Calculated properties

Within r2SCAN, the (110) face of PtLi₂Sb (No. 216) is found to have a work function of 4.1 eV.

Within PBEsol, Si: silicon with 1 Al, 1 Si and 1 H added, in charge state +2, structure 77c68f is found to have an energy change from the start of 0.44 eV.

BSe (No. 160) was studied in r²SCAN+rVV10, where its E_exf per unit area equals 17.0 meV Å⁻².

Within PET-MAD, by classical dynamics, ZrHfBa₂O₆ (No. 225) (element: O, temperature: 1200, vacancies: 2) is found to have an Arrhenius activation energy of oxygen diffusivity with 2% of oxygen sites unoccupied from MD simulations using a foundation potential of 0.77 eV.